Calculated properties

[ωB97M-V//r²SCAN+rVV10] mono-H-terminated Si(100)-(2×1) (one H bonded to each dimer atom), etch step (*Si)2(*SiH)SiF + HF(g) + HF(g) → (*Si)2SiF2 + *SiH2 + HF(g) (HF breaking the Si-Si dimer bond, with a second HF as the proton's relay), 1.18 nm^2 surface supercell (remark: r2SCAN+rVV10 missed its lab check on barriers; other bonds change too): reverse barrier (from the adsorbed products) = 0.90 eV
[HSE06-D3(BJ)//r²SCAN+rVV10 with a ωB97M-V cluster correction] α-quartz SiO₂(0001) with a silanol number of 9.7 OH/nm² (all geminal), etch step (*O)Si(OH)3 + H2O(g) + NH3(g) → *OH + NH3(g) + Si(OH)4(g) (H2O breaking the last Si-O back bond, with NH3 as the proton's relay; once the site has reacted with 1 H2O), supercell cross-section 1.44 nm² (remark: r2SCAN+rVV10 missed its lab check on barriers; other bonds change too): reverse barrier (from the adsorbed products) = 0.37 eV, overall barrier (largest rise from any state to a later one, desorption included) = 1.99 eV